Computed values

[PBEsol] TaNbO5 [P2/m]: atomic volume = 13.7 Å³/atom
[PBE] Al3NSb2 [P3m1]: density of states within about 0.2 eV of the Fermi energy = 0.243 states/eV per atom
[PBEsol] CuBiTeSe [Pmc21], +3% (100) biaxial strain: atomic volume = 27.9 Å³/atom
[PBE] scheelite-type SrMoO4 [I41/a], under +1.5% shear between [001] and [110]: strain energy = 0.328 meV per atom, shear stress τ = 0.456 GPa